[r²SCAN on HSE06 geometries] cubic diamond (carbon), Mg on a lattice site (MgC), charge -1, spin 1/2, about C3v symmetry, nucleus: Mg with 12 C at 1.83 to 2.57 Å, part of the defect, 1.88 Å from the atom with the most spin: CQ(²⁵Mg) = 28.9 MHz, Voronoi spin population of the atom = 0.060 electrons
[r²SCAN on HSE06 geometries] alpha-Al2O3 in R-3c, Mg on Al's site next to a vacancy of Al, charge -1, spin 1/2, about C1 symmetry, nucleus: Mg with 5 O at 1.90 to 2.07 Å, part of the defect, 3.74 Å from the atom with the most spin (remark: the ground state is unsure): CQ(²⁵Mg) = 10.1 MHz, Voronoi spin population of the atom = 0.000 electrons
[DD-PBE0 on HSE06 geometries] MgO in Fm-3m, C on O's site, charge -1, spin 1/2, about D3d symmetry, nucleus: Mg with 5 O at 2.10 to 2.17 Å and 1 C at 2.11 Å, 2.11 Å from the atom with the most spin, mean of 6 alike: CQ(²⁵Mg) = -11.2 MHz, Voronoi spin population of the atom = 0.029 electrons
[PBEsol on HSE06 geometries] monoclinic indium gallium zinc oxide in P2/m, Mg–F defect pair (Mg_Zn–F_i), Ga and Zn ordered in rows, charge 0, spin 1/2, about C1 symmetry, nucleus: Mg with 1 F at 1.88 Å and 5 O at 1.96 to 2.18 Å, part of the defect, 2.18 Å from the atom with the most spin (remark: a lower, rearranged state exists): CQ(²⁵Mg) = -9.80 MHz, Voronoi spin population of the atom = 0.002 electrons
[DD-PBE0 on HSE06 geometries] bixbyite In2O3 in Ia-3, F on O's site next to Mg on In's site, charge +1, spin 1/2, on the In site with 6 O at a mean 2.18 Å, about C1 symmetry, nucleus: Mg with 5 O at 2.07 to 2.22 Å and 1 F at 2.14 Å, part of the defect, 2.22 Å from the atom with the most spin: CQ(²⁵Mg) = 6.96 MHz, Voronoi spin population of the atom = -0.004 electrons
[HSE06] tetragonal rutile tin(IV) oxide, substitutional Mg on the Sn site (MgSn), charge -1, spin 1/2, about Cs symmetry, nucleus: Mg with 6 O at 2.02 to 2.20 Å, part of the defect, 2.2 Å from the atom with the most spin: CQ(²⁵Mg) = 4.92 MHz, electric field gradient asymmetry parameter = 0.06, Voronoi spin population of the atom = -0.004 electrons, Ns↑ − Ns↓ in the atom's PAW sphere = -0.001 electrons, net p-electron spin within the atom's projector augmented-wave sphere = -0.001 electrons, atomic d spin population ρd (PAW sphere) = -0.001 electrons
[PBEsol on HSE06 geometries] 4H-SiC in P63mc, Mg on Si's site next to a vacancy of C, 4H polytype, charge -1, spin 1/2, on the hexagonal site of C and the quasi-cubic site of Si, about Cs symmetry, nucleus: Mg with 3 C at 2.09 to 2.12 Å, part of the defect, 3.0 Å from the atom with the most spin: CQ(²⁵Mg) = 16.2 MHz, Voronoi spin population of the atom = 0.032 electrons
[DD-PBE0 on HSE06 geometries] α-quartz silicon(IV) oxide, Mg–P defect pair (MgSi–PSi), charge 0, spin 1/2, about C1 symmetry, nucleus: Mg with 4 O at 1.83 to 1.99 Å, part of the defect, 1.99 Å from the atom with the most spin (remark: HSE06, which gave the structure, may spread the hole too far): CQ(²⁵Mg) = -16.7 MHz, Voronoi spin population of the atom = -0.005 electrons
[PBEsol on HSE06 geometries] baddeleyite-type hafnium(IV) oxide, substitutional Mg on the Hf site (MgHf), charge -1, spin 1/2, about C1 symmetry, nucleus: Mg with 6 O at 2.02 to 2.25 Å, part of the defect, 2.17 Å from the atom with the most spin (remark: this charge is never the stable one): CQ(²⁵Mg) = 3.82 MHz, Voronoi spin population of the atom = -0.003 electrons
[r²SCAN on HSE06 geometries] β-Si3N4 in P63/m, Mg on Si's site, charge 0, spin 1, about Cs symmetry, nucleus: Mg with 4 N at 1.91 to 2.02 Å, part of the defect, 1.98 Å from the atom with the most spin (remark: the sign means little, as η is near 1): CQ(²⁵Mg) = -10.0 MHz